First-principles data

At the r2SCAN+D3(BJ) level, C₁₈H₁₂N₂Se₂ (P1̄, #2) (external pressure of 4 GPa) shows a density of states N(E) averaged over approximately EF ± 0.4 eV of 0.051 states/eV per atom. At the DFT-PBEsol level, ZrMoCN (R3m, #160) shows a formation energy from the elements of -0.85 eV per atom. According to SevenNet-l3i5 (machine-learned potential), CrPt (Pmma, #51) (-3% equibiaxial strain in (001), other strain components zero) has a strain energy of 50.30 meV atom⁻¹ and an average in-plane stress (tensile positive) of -20.68 GPa. In experiments on YSF (P4/nmm), a = 3.77, c = 6.8 Å (α (PbFCl type), X-ray powder diffraction) and the density is 4.79 g/cm³ (tetragonal PbFCl type, X-ray density). According to DFT-HSE06, alpha-yttrium sulfide fluoride has a lattice constant a of 3.769 Å, a unit-cell parameter c of 6.818 Å, a theoretical density of 4.800 g/cm^3 and an avg. NN distance rNN of 2.563 Å. At the r2SCAN+D3(BJ) level, C₄H₅BrClN₃ (P1̄, #2) (external pressure of 1.5 GPa) (remark: doubtful) shows a me* of 3.95 m_e. According to DFT-r2SCAN, TiNb₂TaC₄ (P2/m, #10) has a lattice constant a of 5.439 Å, a lattice parameter b of 3.142 Å, a unit-cell parameter c of 5.449 Å, a theoretical density of 8.755 g/cm^3, an avg. NN distance rNN of 2.212 Å and a cell angle beta (conventional cell) of 109.5 degrees. At the DFT-r2SCAN level, Au5Ni4 (C2/m) (spins ferromagnetic) shows a density of states N(E) averaged over approximately EF ± 0.4 eV of 1.038 states/eV per atom and a maximum local spin moment of 0.490 μB. At the LAK level, RbSr₂BiO₅ (Immm, #71) shows a volume of 17.7 Å3/atom. According to DFT-r2SCAN, SrCaV2O7 (C2) has a volume of 15.5 Å3/atom. According to DFT-PBEsol, Ga₆Al₂P₅Sb₃ (R3m, #160) has a volume of 23.3 Å3/atom. At the r2SCAN+SOC level, La₄IrRh₃Au₂ (Cm, #8) shows a calculated E_gap of 0.00 eV. According to DFT-PBEsol, Pt₅Cu₂Al₇ (Cmmm, #65) (-1.6% equibiaxial strain in (001)) has a calculated E_gap of 0.00 eV. According to DFT-HSE06, Pb₂Sn₂HgS₅ (R3m, #160) has a calculated E_gap of 0.50 eV. At the DFT-PBEsol level, VFe₅Al₂ (R3̄m, #166) (remark: doubtful) shows a density of states N(E) averaged over approximately EF ± 0.2 eV of 0.612 states/eV per atom and a spin polarization near EF of 42.95 %. According to MACE-MPA-0+D3(BJ) (machine-learned potential), BaHfN2O8 (P-3m1) has a formation energy from the elements of -1.51 eV per atom. At the DFT-PBEsol level, ordered Ba₀.₅Sr₀.₅O (P6̄m2, #187) (+2% [112̄0] uniaxial strain) shows a unit-cell parameter c of 6.355 Å, a theoretical density of 5.807 g/cm^3, an avg. NN distance rNN of 2.593 Å, a smallest first-neighbour distance of oxygen of 2.570 Å, a longest O–neighbour distance in the first coordination sphere of 2.694 Å and a strain averaged over the two transverse directions of -0.575 %. At the DD-RSH-CAM level, lithium hexahydridoplatinate(IV) (Li₂PtH₆) (Fm3̄m, #225) (-1% [110] uniaxial strain) shows a calculated lowest direct band-gap energy E_dir of 6.314 eV. At the HISS level, Pt₂Pd₃Si₄ (P3m1, #156) (external pressure of 10 GPa) shows a volume of 14.8 Å3/atom. According to PET-MAD-S 1.6 (machine-learned potential), Pd₂Pt₆Zr (Imm2, #44) has a volume of 15.7 Å3/atom. According to mBEEF, Cd₂SiTe₄ (I4̄2m, #121) has a formation energy from the elements of -0.35 eV per atom. At the HSE12s level, AuCd₂InSe₄ (I4̄2m, #121) shows a calculated lowest direct band-gap energy E_dir of 0.710 eV. At the r2SCAN+rVV10 level, molybdenum iron boride (Mo₂FeB₂) (P4/mbm, #127) (+2.4% equibiaxial strain in (110)) shows a reflectance at 589 nm of 56.03 %, a real part of the complex refractive index at 589 nm of 3.334, an optical extinction coefficient at a wavelength of 589 nm of 3.398, a real part of the complex refractive index at 193 nm of 1.877 and an optical extinction coefficient at a wavelength of 193 nm of 2.562. At the DFT-PBEsol level, MnFe₂Pt₂Pd₅ (P4mm, #99) shows a volume of 14.0 Å3/atom. At the PET-OMat-S (machine-learned potential) level, Cu₃IrCd₈ (Pm3̄m, #221) shows a formation energy from the elements of 0.12 eV per atom.